DFT results

Within DFT-r2SCAN, monoclinic Y6As2SbBi3 (space group C2/m) (under uniaxial strain of -1.5% in the [100] direction) is found to have a first-shell As bond distance (max.) of 2.988 Å and a mean strain normal to the load axis of 0.266 %.

Within rev-vdW-DF2, monoclinic AsS (space group C2/c) (at 3 gigapascals) is found to have a first-shell As bond distance (max.) of 2.284 Å and a ΔV/V of -12.87 %.

monoclinic Al3InP2SbAs (space group Cm) (+2% isotropic strain within the (100) plane) was studied in DFT-HSE06, where its first-shell As bond distance (max.) equals 2.503 Å and its out-of-plane strain normal to (100) equals -0.987 %.

ZrNiAs (space group Cmcm) (+0.8% biaxial strain in the (001) plane) was studied in r²SCAN+D3(BJ), where its first-shell As bond distance (max.) equals 2.228 Å and its out-of-plane strain normal to (001) equals -1.039 %.

Ga4NAs3 (space group Cm) (at 2.5 GPa) was studied in DFT-r2SCAN, where its first-shell As bond distance (max.) equals 2.524 Å and its ΔV/V equals -2.708 %.

monoclinic B5N3As2 (space group Cm) (+2% isotropic strain within the (001) plane) was studied in DFT-r2SCAN, where its first-shell As bond distance (max.) equals 2.056 Å and its out-of-plane strain normal to (001) equals -0.745 %.

Within DFT-HSE06, orthorhombic AlGa4As2Sb3 (space group Imm2) (+1% isotropic strain within the (100) plane) is found to have a first-shell As bond distance (max.) of 2.520 Å and an out-of-plane strain normal to (100) of -0.465 %.

Within DFT-r2SCAN, monoclinic BaGeAs2O8 (space group C2/m) (-1.6% isotropic strain within the (001) plane) is found to have a first-shell As bond distance (max.) of 1.710 Å and an out-of-plane strain normal to (001) of 0.892 %.

In4PAsSb2 (space group Aem2) (at 0.5 GPa) was studied in DFT-r2SCAN, where its first-shell As bond distance (max.) equals 2.657 Å and its ΔV/V equals -0.942 %.

Within DFT-r2SCAN, monoclinic Mo2W2P5As3 (space group Cm) (at 6 gigapascals) is found to have a first-shell As bond distance (max.) of 2.580 Å and a ΔV/V of -3.149 %.

orthorhombic GaIn3As2Sb2 (space group Pmm2) was studied in DFT-r2SCAN, where its first-shell As bond distance (max.) equals 2.671 Å.

orthorhombic InGa6As5Bi2 (space group Imm2) (+0.75% isotropic strain within the (001) plane) was studied in DFT-r2SCAN, where its first-shell As bond distance (max.) equals 2.632 Å and its out-of-plane strain normal to (001) equals -0.692 %.